## YPSe3S (P-1), at 300 K
r2SCAN+rVV10 results
median speed of the phonons responsible for heat conduction along the hardest heat-flow direction: 1.1 km/s
κ-weighted median phonon lifetime for transport along the least conductive direction: 29 ps